| formula | case | functional | remark | result |
|---|---|---|---|---|
| a free-standing (110) film of 8 cation layers cut from monoclinic (P21/c) Hf0.5Zr0.5O2 | Hf and Zr in alternate planes, at +3% biaxial strain, bare | one-shot HSE06 on r2SCAN+rVV10 orbitals and geometries | not checked against measurements; the k-mesh can miss a band edge | ionisation energy (mean of both faces) 6.87 eV; χ (mean of both faces) 1.61 eV; calculated band-gap energy (counting any surface states) 5.26 eV |
| a free-standing (110) film of 6 cation layers cut from tetragonal (P42/nmc) HfO2 | indexed on a 3.6 × 3.6 × 5.2 Å cell, with 4 H2O taken up on each face per 26 Å² cell | one-shot HSE06 on r2SCAN+rVV10 orbitals and geometries | this method missed its lab check; some molecules are loosely bound and turn easily; sensitive to the arrangement of H; the k-mesh can miss a band edge | ionisation energy from the bulk band edge (mean of both faces) 7.33 eV |